Calculated properties

[HISS] RbCsHOCl (#1), under biaxial strain of +1.5% in the (001) plane: calculated smallest valence-to-conduction band gap at the same k-point = 5.567 eV, strain energy per atom = 1.383 meV per atom, average in-plane stress (σ_xx + σ_yy)/2 (tensile > 0) = 0.512 GPa
[r2SCAN meta-GGA] GaIn3ScN5 (#160): calculated smallest valence-to-conduction band gap at the same k-point = 0.773 eV